Simulation summary

With r²SCAN, we obtain for the 24 Ga atoms in amorphous In-Ga-Zn oxide (In:Ga:Zn = 3:2:1) (defect-free, quenched sample 4) (remark: not checked against measurements; a learned potential made the glass) a one-sigma scatter of initial-state 1s BE shifts among Ga atoms of 0.22 eV, a most negative initial-state Ga 1s XPS chemical shift from the mean binding energy of -0.53 eV and a maximum ΔEB(Ga 1s) (initial-state, relative to the atoms' mean) of 0.48 eV. Calculations on the 14 Ga atoms in non-crystalline In–Ga–Zn oxide with [In]:[Ga]:[Zn] = 3:1:1 (sample 5, generated by quenching, no defect introduced) with r²SCAN (remark: not checked against measurements; a learned potential made the glass) yield a one-sigma scatter of initial-state 1s BE shifts among Ga atoms of 0.23 eV, a most negative initial-state Ga 1s XPS chemical shift from the mean binding energy of -0.29 eV and a maximum ΔEB(Ga 1s) (initial-state, relative to the atoms' mean) of 0.58 eV.